When a Cl substitutional on Si in β-MoSi2 is calculated with r2SCAN, the distance from the Cl atom to its nearest neighbour, Mo (charge -1) is 2.44 Å, the displacement of the Cl atom from the lattice site (charge -1) is 0.31 Å, the distance from the Cl atom to its nearest neighbour, Mo (charge -3) is 2.37 Å and the displacement of the Cl atom from the lattice site (charge -3) is 0.32 Å.
We ran HSE06 on Cl_Se in free-standing monolayer 2H-MoSe2 (remark: such sites, shapes and spins missed their lab check) and found that its distance from the Cl atom to its nearest neighbour, Mo (charge -1) is 2.55 Å and its Bader charge of the Cl atom (charge -1) is -0.60 e.